DFT results

## hexagonal GaN, Rh-for-Ga substitution, charge +1, spin 1/2, about C1 symmetry, nucleus: Ga with 4 N at 1.93 to 1.94 Å, 3.27 Å from the atom with the most spin
hybrid DFT (HSE06) results
⁶⁹Ga quadrupole coupling constant: 8.40 MHz
η$_{EFG}$: 0.53
Voronoi atomic spin population ρ: 0.011 electrons
net s-electron spin within the atom's projector augmented-wave sphere: 0.001 electrons
site-projected net spin of p character (PAW sphere): 0.003 electrons
atomic d spin population ρ$_{d}$ (PAW sphere): 0.006 electrons

## zircon-type HfSiO$_{4}$, La–H defect pair (La$_{\mathrm{Hf}}$–H$_{\mathrm{i}}$), charge 0, atom: Si with 4 O at 1.58 to 1.70 Å, 2.2 Å from the defect
PBEsol ΔSCF on r2SCAN geometries results
remark: such values missed their lab check; the frozen core may make Si's shifts 10 to 20% too large
Si 2p core-level binding energy shift from the defect-free crystal: 0.42 eV